{"compound": "gas-phase silylation RuCp2 + SiH4 → Ru(SiH3)Cp + CpH", "method": "ωB97X-D3(BJ)", "Ru–Si internuclear separation for the new bond in the first-listed product [angstrom]": 2.40, "Ru-Si Mayer BO (bond formed, product 1)": 0.94, "charge on Ru in the first product from Hirshfeld population analysis [e]": 0.32, "newly formed H–C bond distance in product 2 [angstrom]": 1.11, "Mayer bond order (MBO) of the newly formed H–C bond in the second product": 0.92}